G0W0@ωB97X-D3(BJ)//ωB97X-D3(BJ) predicts that gaseous CoH(CO)2 (name: dicarbonylhydridocobalt) (remark: not checked against measurements) has an E_B of occupied level 1 (numbered from the HOMO, degenerate levels grouped) of 8.5 eV, an E_B of occupied level 2 (numbered from the HOMO, degenerate levels grouped) of 8.6 eV, an E_B of occupied level 3 (numbered from the HOMO, degenerate levels grouped) of 8.8 eV, an E_B of occupied level 4 (numbered from the HOMO, degenerate levels grouped) of 9.8 eV, an E_B of occupied level 5 (numbered from the HOMO, degenerate levels grouped) of 10.1 eV and an E_B of occupied level 6 (numbered from the HOMO, degenerate levels grouped) of 10.3 eV. G0W0@ωB97X-D3(BJ)//ωB97X-D3(BJ) predicts that gaseous Zn(SH) (name: (sulfanyl)zinc) (remark: not checked against measurements) has an E_B of occupied level 1 (numbered from the HOMO, degenerate levels grouped) of 8.2 eV, an E_B of occupied level 2 (numbered from the HOMO, degenerate levels grouped) of 9.5 eV, an E_B of occupied level 3 (numbered from the HOMO, degenerate levels grouped) of 10.9 eV, an E_B of occupied level 4 (numbered from the HOMO, degenerate levels grouped) of 11.7 eV, an E_B of occupied level 5 (numbered from the HOMO, degenerate levels grouped) of 13.6 eV and an E_B of occupied level 6 (numbered from the HOMO, degenerate levels grouped) of 17.5 eV. G0W0@ωB97X-D3(BJ)//ωB97X-D3(BJ) gives gaseous NHEt (name: ethylaminyl radical) (remark: not checked against measurements) an E_B of occupied level 1 (numbered from the HOMO, degenerate levels grouped) of 10.6 eV, an E_B of occupied level 2 (numbered from the HOMO, degenerate levels grouped) of 11.3 eV, an E_B of occupied level 3 (numbered from the HOMO, degenerate levels grouped) of 13.1 eV, an E_B of occupied level 4 (numbered from the HOMO, degenerate levels grouped) of 13.5 eV, an E_B of occupied level 5 (numbered from the HOMO, degenerate levels grouped) of 13.5 eV and an E_B of occupied level 6 (numbered from the HOMO, degenerate levels grouped) of 13.9 eV. G0W0@ωB97X-D3(BJ)//ωB97X-D3(BJ) predicts that gaseous SnMe3(SiMe3) (name: trimethyl(trimethylsilyl)tin) has an E_B of occupied level 1 (numbered from the HOMO, degenerate levels grouped) of 8.7 eV. G0W0@ωB97X-D3(BJ)//ωB97X-D3(BJ) gives gaseous PtOBr (name: bromooxoplatinum) (remark: not checked against measurements; a ground state's spin is unsure; spin-contaminated) an E_B of occupied level 1 (numbered from the HOMO, degenerate levels grouped) of 10.2 eV, an E_B of occupied level 2 (numbered from the HOMO, degenerate levels grouped) of 10.2 eV, an E_B of occupied level 3 (numbered from the HOMO, degenerate levels grouped) of 10.6 eV, an E_B of occupied level 4 (numbered from the HOMO, degenerate levels grouped) of 10.8 eV, an E_B of occupied level 5 (numbered from the HOMO, degenerate levels grouped) of 11.1 eV and an E_B of occupied level 6 (numbered from the HOMO, degenerate levels grouped) of 11.2 eV. G0W0@ωB97X-D3(BJ)//ωB97X-D3(BJ) predicts that gaseous Zn(OSiMe3) (name: (trimethylsiloxo)zinc) (remark: not checked against measurements) has an E_B of occupied level 1 (numbered from the HOMO, degenerate levels grouped) of 8.6 eV, an E_B of occupied level 2 (numbered from the HOMO, degenerate levels grouped) of 10.0 eV, an E_B of occupied level 3 (numbered from the HOMO, degenerate levels grouped) of 10.2 eV, an E_B of occupied level 4 (numbered from the HOMO, degenerate levels grouped) of 11.6 eV, an E_B of occupied level 5 (numbered from the HOMO, degenerate levels grouped) of 12.5 eV and an E_B of occupied level 6 (numbered from the HOMO, degenerate levels grouped) of 12.8 eV. G0W0@ωB97X-D3(BJ)//ωB97X-D3(BJ) predicts that gaseous Ge(NMe2)4 (name: tetrakis(dimethylamino)germane) has an E_B of occupied level 1 (numbered from the HOMO, degenerate levels grouped) of 7.9 eV, an E_B of occupied level 2 (numbered from the HOMO, degenerate levels grouped) of 8.7 eV, an E_B of occupied level 3 (numbered from the HOMO, degenerate levels grouped) of 9.4 eV, an E_B of occupied level 4 (numbered from the HOMO, degenerate levels grouped) of 11.3 eV, an E_B of occupied level 5 (numbered from the HOMO, degenerate levels grouped) of 11.8 eV and an E_B of occupied level 6 (numbered from the HOMO, degenerate levels grouped) of 12.8 eV. G0W0@ωB97X-D3(BJ)//ωB97X-D3(BJ) predicts that gaseous Ni(CO)2(SMe2) (name: dicarbonyl(dimethyl sulfide)nickel) (remark: not checked against measurements) has an E_B of occupied level 1 (numbered from the HOMO, degenerate levels grouped) of 7.3 eV, an E_B of occupied level 2 (numbered from the HOMO, degenerate levels grouped) of 7.4 eV, an E_B of occupied level 3 (numbered from the HOMO, degenerate levels grouped) of 7.5 eV, an E_B of occupied level 4 (numbered from the HOMO, degenerate levels grouped) of 7.5 eV, an E_B of occupied level 5 (numbered from the HOMO, degenerate levels grouped) of 7.9 eV and an E_B of occupied level 6 (numbered from the HOMO, degenerate levels grouped) of 10.1 eV.